DFT results

PET-OMat-S (machine-learned potential) run on W2RuIrO8 (Cmm2) finished: bulk modulus = 236 GPa
PET-OMat-S (machine-learned potential) run on Sn2Ni2CuAg3 (Pm) finished: volume = 16.2 Å³ per atom
r2SCAN meta-GGA run on SnPb2Si3Ge6 (P31m), -2.4% biaxial strain in the (0001) plane finished: lowest optical phonon at the zone centre (negative if imaginary) = 42.13 cm⁻¹
DFT-LDA run on W2MnFe (P4/mmm) (remark: doubtful) finished: mean Fermi velocity = 2.418 10⁵ m/s